| crystal | space group | case | method | remark | highest phonon wavenumber at q = 0 (without LO–TO splitting) [cm^-1] |
|---|---|---|---|---|---|
| CuPt-ordered Ga2AsSb | No. 160 | at the lattice parameters of Al2AsSb | DFT-LDA | without LO-TO splitting | 254 |
| CaMgV2P4 | P4/mmm | - | GGA-PBE | without LO-TO splitting | 470 |